{"compound": "Zr4IrGa", "space_group": "I422", "method": "PET-OMat-S (machine-learned potential)", "formation enthalpy [eV/atom]": -0.53}
{"compound": "intermetallic Ta3In", "space_group": "#123", "method": "PBEsol", "volume [Å3/atom]": 18.4}
{"compound": "intermetallic TaAgCo4", "space_group": "#216", "system": "at the lattice parameters of TaRhCo4", "method": "PBEsol", "remark": "without LO-TO splitting", "highest-frequency Γ mode without LO–TO splitting [1/cm]": 407}
{"compound": "Hf2ZrVZn2Ga2", "space_group": "#21", "method": "PBEsol", "formation enthalpy [eV/atom]": -0.28}